Computed values

Q: What does DFT-r2SCAN give for a Ga atom (bonded to 4 O; 3.25 Å from the defect) at interstitial H (charge -1; as a hydroxyl; nearest metals Ga at 2.4 Å, In at 2.7 Å, In at 2.8 Å, In at 2.8 Å and In at 3.2 Å) in non-crystalline In-Ga oxide of metal composition In:Ga = 2:1 (remark: such values missed their lab check; a learned potential made the glass; it may ionize in a larger cell; metals trap two of the electrons, and in HSE06 such forms are almost never as stable as charge +1)?
A: The quadrupole coupling C_Q of ⁷¹Ga is 18.6 MHz and the field-gradient asymmetry η is 0.88.

Task: estimate the DFT-r2SCAN result for Ge (Fd-3m) with Ga on 0.781% of the Ge sites (3.4×10²⁰ cm⁻³) (periodic array of neutral dopants, at the undoped r2SCAN lattice, no spin-orbit coupling, conduction band edge taken at L) (remark: the same calculation in HSE06 missed its lab check).
Answer: rise of the absorption edge (undoped host with as many holes in rigid bands) 0.421 eV, optical effective mass (undoped host with as many holes in rigid bands) 0.267 m_e and unscreened plasma energy (undoped host with as many holes in rigid bands) 1.33 eV